Q: What does r2SCAN on r2SCAN+rVV10 geometries give for a surface Pd atom (bonded to H and 9 Pd; level with the adsorbate-free surface's top heavy atom; one of 6 alike) beside reacted AsH3 (split into As (on Pd) and 3 × H (on Pd)) on bare (111)-oriented palladium surface (coverage 0.95 × 10¹⁴ cm⁻²) (remark: other products may be lower)?
A: The Bader charge of Pd (ground state) is 0.00 e, the Bader charge of Pd (with the core hole, counting its charge) is 0.19 e and the range of the initial-state Pd 3d5/2 shifts over the like atoms (highest less lowest) is 0.06 eV.